First-principles data

[optB88-vdW] PtNbGe (P2_1/m), neutral V_Nb defect (next to 5 Ge and 5 Pt), 36-atom cell, chemical potentials of the pure elements (remark: doubtful: it includes the strain energy of another functional's geometry): defect formation energy = 0.17 eV
[DFT-PBEsol] La4As2SbBi (P2/m), neutral H interstitial, 32-atom cell, from the pure elements: defect formation energy = 0.28 eV
[SevenNet-l3i5 (machine-learned potential)] Ge2Bi2Te5 (P1), neutral Bi_Te defect (site 5 of 10), 36-atom cell, chemical potentials of the pure elements: defect formation energy = 0.75 eV
[hybrid DFT (HSE06)] HfTi2C3 (I4/mmm), neutral Hf vacancy, 30-atom cell, from the pure elements (remark: doubtful: it includes the strain energy of another functional's geometry): defect formation energy = 10.30 eV
[MS-PBEl] SnSi2 (P2/m), neutral V_Si defect (site 1 of 4), Sn-rich case, periodic cell with 24 atoms (remark: doubtful: it includes the strain energy of another functional's geometry): defect formation energy = 1.82 eV
[DFT (LDA)] Ti2Te (I4/mmm), neutral H interstitial, 27-atom cell, Ti-rich (remark: doubtful: it includes the strain energy of another functional's geometry): defect formation energy = -0.69 eV
[PET-OMAD-S (machine-learned potential)] MoHf5N6 (P-6m2), neutral V_N defect (site 2 of 3), 48-atom cell, chemical potentials of the pure elements: defect formation energy = 3.47 eV
[hybrid DFT (HSE06)] ordered Mg0.375Cd0.25Zn0.375O (Cm), neutral V_Zn defect (site 3 of 3), 32-atom cell, chemical potentials of the pure elements (remark: doubtful: it includes the strain energy of another functional's geometry): defect formation energy = 6.56 eV
[r2SCAN+D3(BJ)-ATM] ordered Cd0.25Zn0.75S (R3m), neutral V_S defect (site 1 of 4), 32-atom cell, chemical potentials of the pure elements: defect formation energy = 4.26 eV
[DFT (r2SCAN)] CuPtMg4 (I422), neutral Pt_Cu defect, 48-atom cell, chemical potentials of the pure elements: defect formation energy = -1.81 eV
[DFT-PBEsol] Ga3Sc4Ge (Pmm2), neutral V_Sc defect (next to 5 Ga and 2 Ge), 32-atom cell, chemical potentials of the pure elements: defect formation energy = 3.12 eV
[vdW-DF] ordered NaBr0.25I0.75 (Pm-3m), neutral V_Br defect, 32-atom cell, chemical potentials of the pure elements: defect formation energy = 4.87 eV